First-principles data

Q: What does r2SCAN+rVV10 give for amorphous Si26Ge5Se56S13 (remark: a learned potential made the glass; this method failed its lab check; its conductivities tend to be low)?
A: The Allen–Feldman κ at 600 K is 0.162 W m-1 K-1.

Task: estimate the r2SCAN+rVV10 result for glassy Si13.6Hf12.5Al8.7O65.2 (remark: a learned potential made the glass; this method failed its lab check; its conductivities tend to be low).
Answer: Allen–Feldman κ at 600 K 0.826 W m-1 K-1

Q: What does r2SCAN+rVV10 give for glassy SiC:H (88 at.% Si, 7 at.% C and 5 at.% H, mass density 2.243 g cm⁻³) (remark: a learned potential made the glass; this method failed its lab check; its conductivities tend to be low)?
A: The Allen–Feldman κ at 600 K is 0.781 W m-1 K-1.

Q: What does r2SCAN+rVV10 give for glassy Ta20.6Bi5.2Si4.9O69.2 (remark: a learned potential made the glass; this method failed its lab check; its conductivities tend to be low)?
A: The Allen–Feldman κ at 100 K is 0.329 W m-1 K-1, the Allen–Feldman κ at 150 K is 0.437 W m-1 K-1, the Allen–Feldman κ at 200 K is 0.516 W m-1 K-1, the Allen–Feldman κ at 250 K is 0.575 W m-1 K-1, the Allen–Feldman κ at 400 K is 0.677 W m-1 K-1 and the Allen–Feldman κ at 500 K is 0.712 W m-1 K-1.

Q: What does r2SCAN+rVV10 give for glassy Ta16.6Sc8.3Hf5.4Si1.6O68.1 (remark: a learned potential made the glass; this method failed its lab check; its conductivities tend to be low)?
A: The Allen–Feldman κ at 600 K is 0.936 W m-1 K-1.

Q: What does r2SCAN+rVV10 give for glassy Zr22.3Ge1.7Te9.3O66.7 (remark: a learned potential made the glass; this method failed its lab check; its conductivities tend to be low)?
A: The Allen–Feldman κ at 100 K is 0.401 W m-1 K-1, the Allen–Feldman κ at 150 K is 0.556 W m-1 K-1, the Allen–Feldman κ at 200 K is 0.666 W m-1 K-1, the Allen–Feldman κ at 250 K is 0.744 W m-1 K-1, the Allen–Feldman κ at 400 K is 0.869 W m-1 K-1 and the Allen–Feldman κ at 500 K is 0.907 W m-1 K-1.

Task: estimate the r2SCAN+rVV10 result for amorphous Ge13Sb9Te78 (remark: a learned potential made the glass; this method failed its lab check; its conductivities tend to be low).
Answer: Allen–Feldman κ at 100 K 0.129 W m-1 K-1, Allen–Feldman κ at 150 K 0.134 W m-1 K-1, Allen–Feldman κ at 200 K 0.135 W m-1 K-1, Allen–Feldman κ at 250 K 0.136 W m-1 K-1, Allen–Feldman κ at 400 K 0.137 W m-1 K-1 and Allen–Feldman κ at 500 K 0.137 W m-1 K-1

Q: What does r2SCAN+rVV10 give for glassy Si23.5Al15O45.5N16 (remark: a learned potential made the glass; this method failed its lab check; its conductivities tend to be low)?
A: The Allen–Feldman κ at 100 K is 0.482 W m-1 K-1, the Allen–Feldman κ at 150 K is 0.739 W m-1 K-1, the Allen–Feldman κ at 200 K is 0.930 W m-1 K-1, the Allen–Feldman κ at 250 K is 1.07 W m-1 K-1, the Allen–Feldman κ at 400 K is 1.31 W m-1 K-1 and the Allen–Feldman κ at 500 K is 1.40 W m-1 K-1.

Task: estimate the r2SCAN+rVV10 result for glassy gallium-germanium-selenium (5 at.% Ga, 20 at.% Ge and 75 at.% Se) (remark: a learned potential made the glass; this method failed its lab check; its conductivities tend to be low).
Answer: Allen–Feldman κ at 100 K 0.128 W m-1 K-1, Allen–Feldman κ at 150 K 0.136 W m-1 K-1, Allen–Feldman κ at 200 K 0.140 W m-1 K-1, Allen–Feldman κ at 250 K 0.142 W m-1 K-1, Allen–Feldman κ at 400 K 0.144 W m-1 K-1 and Allen–Feldman κ at 500 K 0.145 W m-1 K-1

Task: estimate the r2SCAN+rVV10 result for amorphous In71Ga29 oxide (remark: a learned potential made the glass; this method failed its lab check; its conductivities tend to be low).
Answer: Allen–Feldman κ at 600 K 0.879 W m-1 K-1

Q: What does r2SCAN+rVV10 give for glassy germanium-phosphorus-tellurium-sulfur (13 at.% Ge, 10 at.% P, 37 at.% Te and 40 at.% S) (remark: a learned potential made the glass; the alloy has partly unmixed; this method failed its lab check; its conductivities tend to be low)?
A: The Allen–Feldman κ at 600 K is 0.144 W m-1 K-1.

Task: estimate the r2SCAN+rVV10 result for glassy In14.4Ga13.3Sn10.2O62 (remark: a learned potential made the glass; this method failed its lab check; its conductivities tend to be low).
Answer: Allen–Feldman κ at 600 K 0.920 W m-1 K-1

Task: estimate the r2SCAN+rVV10 result for glassy Si33.9Al4.2O37.8N24.2 (remark: a learned potential made the glass; this method failed its lab check; its conductivities tend to be low).
Answer: Allen–Feldman κ at 600 K 1.42 W m-1 K-1

Task: estimate the r2SCAN+rVV10 result for glassy Si20.1K12P4.8Na3.2O59.8 (remark: a learned potential made the glass; this method failed its lab check; its conductivities tend to be low).
Answer: Allen–Feldman κ at 100 K 0.332 W m-1 K-1, Allen–Feldman κ at 150 K 0.415 W m-1 K-1, Allen–Feldman κ at 200 K 0.470 W m-1 K-1, Allen–Feldman κ at 250 K 0.510 W m-1 K-1, Allen–Feldman κ at 400 K 0.584 W m-1 K-1 and Allen–Feldman κ at 500 K 0.612 W m-1 K-1

Q: What does r2SCAN+rVV10 give for glassy Hf30.6Si7.7O32.1N29.6 (remark: a learned potential made the glass; this method failed its lab check; its conductivities tend to be low)?
A: The Allen–Feldman κ at 100 K is 0.360 W m-1 K-1, the Allen–Feldman κ at 150 K is 0.492 W m-1 K-1, the Allen–Feldman κ at 200 K is 0.598 W m-1 K-1, the Allen–Feldman κ at 250 K is 0.679 W m-1 K-1, the Allen–Feldman κ at 400 K is 0.818 W m-1 K-1 and the Allen–Feldman κ at 500 K is 0.863 W m-1 K-1.

Q: What does r2SCAN+rVV10 give for amorphous Sn43Ga36In21 oxide (remark: a learned potential made the glass; this method failed its lab check; its conductivities tend to be low)?
A: The Allen–Feldman κ at 600 K is 0.932 W m-1 K-1.

Q: What does r2SCAN+rVV10 give for amorphous C52Si24H19O5 at 2.405 g/cm³ (remark: a learned potential made the glass; this method failed its lab check; its conductivities tend to be low)?
A: The Allen–Feldman κ at 100 K is 0.378 W m-1 K-1, the Allen–Feldman κ at 150 K is 0.585 W m-1 K-1, the Allen–Feldman κ at 200 K is 0.735 W m-1 K-1, the Allen–Feldman κ at 250 K is 0.844 W m-1 K-1, the Allen–Feldman κ at 400 K is 1.03 W m-1 K-1 and the Allen–Feldman κ at 500 K is 1.09 W m-1 K-1.

Q: What does r2SCAN+rVV10 give for glassy Si33.9Mg6.5O30.4N29.2 (remark: a learned potential made the glass; this method failed its lab check; its conductivities tend to be low)?
A: The Allen–Feldman κ at 600 K is 1.46 W m-1 K-1.

Task: estimate the r2SCAN+rVV10 result for glassy boron-carbon-nitrogen (55 at.% B, 33 at.% C and 12 at.% N, mass density 3.109 g cm⁻³) (remark: a learned potential made the glass; the glass is under strong stress; this method failed its lab check; its conductivities tend to be low).
Answer: Allen–Feldman κ at 600 K 3.17 W m-1 K-1

Task: estimate the r2SCAN+rVV10 result for glassy Ti26.8Nb4Pb2.7O66.4 (remark: a learned potential made the glass; this method failed its lab check; its conductivities tend to be low).
Answer: Allen–Feldman κ at 100 K 0.454 W m-1 K-1, Allen–Feldman κ at 150 K 0.671 W m-1 K-1, Allen–Feldman κ at 200 K 0.829 W m-1 K-1, Allen–Feldman κ at 250 K 0.942 W m-1 K-1, Allen–Feldman κ at 400 K 1.13 W m-1 K-1 and Allen–Feldman κ at 500 K 1.18 W m-1 K-1

Task: estimate the r2SCAN+rVV10 result for glassy arsenic-antimony-sulfur (28 at.% As, 32 at.% Sb and 40 at.% S) (remark: a learned potential made the glass; this method failed its lab check; its conductivities tend to be low).
Answer: Allen–Feldman κ at 100 K 0.147 W m-1 K-1, Allen–Feldman κ at 150 K 0.160 W m-1 K-1, Allen–Feldman κ at 200 K 0.167 W m-1 K-1, Allen–Feldman κ at 250 K 0.170 W m-1 K-1, Allen–Feldman κ at 400 K 0.174 W m-1 K-1 and Allen–Feldman κ at 500 K 0.176 W m-1 K-1

Q: What does r2SCAN+rVV10 give for glassy Zr14.2Hf12.8La7.6O65.4 (remark: a learned potential made the glass; this method failed its lab check; its conductivities tend to be low)?
A: The Allen–Feldman κ at 600 K is 0.948 W m-1 K-1.

Q: What does r2SCAN+rVV10 give for glassy Zr18.5Hf13Ba2.7O65.8 (remark: a learned potential made the glass; this method failed its lab check; its conductivities tend to be low)?
A: The Allen–Feldman κ at 600 K is 0.984 W m-1 K-1.

Task: estimate the r2SCAN+rVV10 result for amorphous As37Te63 (remark: a learned potential made the glass; this method failed its lab check; its conductivities tend to be low).
Answer: Allen–Feldman κ at 600 K 0.130 W m-1 K-1